Computed values

WC run on cubic cadmium(II) telluride finished: me* = 0.05 m0; vs experiment: electron mass = 0.096 m_e (cubic)
PBEsol run on cubic dipotassium telluride (K2Te) in Fm-3m, No. 225 finished: me* = 0.29 m0